Computed values

## HfSiSe (P4/nmm), +2% biaxial strain in the (001) plane
PBE+D3(BJ)-ATM+SOC results
remark: doubtful
energy relative to the unstrained cell: 10.33 meV/atom